Crystal  Space group  Case  Functional  Result  experiment
MoMg3P4  #31  uniaxial strain ∥ [100]: -0.5%  HSE06  unit-cell parameter a 8.095 Å; unit-cell parameter b 7.084 Å; c-axis lattice parameter 6.573 Å; density 2.579 g/cm3; mean NN distance 2.371 Å; shortest Mg–X distance (X in the first shell) 2.536 Å  -
wurtzite GaN  -  uniaxial strain ∥ [1-100]: +2.4%  r2SCAN  unit-cell parameter a 3.241 Å; c-axis lattice parameter 5.172 Å; density 6.006 g/cm3; mean NN distance 1.957 Å; shortest N–X distance (X in the first shell) 1.957 Å; distance from N to its farthest first-shell neighbor 1.967 Å  unstrained GaN (P63mc): density = 6.1 g/cm³ (298 K); unstrained GaN (α, P63mc): a = 3.189, c = 5.184 Å